Task: estimate the DFT (r2SCAN) result for AcN in P63mc (+1.5% biaxial strain in the (0001) plane).
Answer: theoretical band gap 0.38 eV

Task: estimate the PET-MAD-S 1.6 (machine-learned potential) result for YHf2Zr in Pmm2 (+1.2% uniaxial strain along [001]).
Answer: average volume per atom 24.8 Å3/atom

Q: What does DFT-PBEsol give for zinc-blende Si₀.₅Ge₀.₅ (remark: doubtful: it includes the strain energy of another functional's geometry)?
A: The formation enthalpy is 0.02 eV/atom.

Q: What does GW (G0W0 from PBE) give for 2H-carborundum in P6₃mc (initial structure: wurtzite)?
A: The theoretical smallest valence-to-conduction band gap at the same k-point is 4.954 eV.
In experiments on SiC (cubic, F-43m), the smallest direct gap is 6.0 eV (300 K).

Q: What does DFT-PBE give for V₆BiSb in P6̄m2 ((112̄0) biaxial strain, ε = +1%)?
A: The theoretical band gap is 0.00 eV.

Q: What does DFT-PBEsol give for BaPdCdCu in F4̄3m?
A: The D_calc is 7.829 g cm⁻³, the mean NN distance is 3.069 angstrom, the lattice parameter along the a axis is 7.088 angstrom and the ⟨d_NN⟩ (Ba site, 8-fold coordination) is 3.069 angstrom.

Q: What does DFT-PBE give for ordered LaW₀.₅Mo₀.₅N₃ in Pmm2 (under uniaxial strain of +2.4% in the [010] direction)?
A: The lattice parameter along the a axis is 3.893 angstrom, the b-axis lattice constant is 7.976 angstrom, the D_calc is 7.734 g cm⁻³, the mean NN distance is 2.026 angstrom, the shortest center-to-vertex distance in the N coordination polyhedron is 1.769 angstrom and the maximum distance from N to its first-shell neighbors is 2.041 angstrom.

Q: What does PBE0@PBE give for ilmenite-type potassium metaantimonate?
A: The theoretical band gap is 5.39 eV.